DFT results

Within r²SCAN, CaMgZn2Al (#119) is found to have an elastic constant (C11) of 74.2 GPa, an elastic constant (C12) of 42.1 GPa, an elastic constant (C13) of 44.1 GPa, an elastic constant (C33) of 83.4 GPa, an elastic constant (C44) of 33.6 GPa and an elastic constant (C66) of 38.3 GPa. Within r2SCAN+rVV10, C8H6BrNS2 (#4) is found to have an elastic constant (C46) of 1.3 GPa.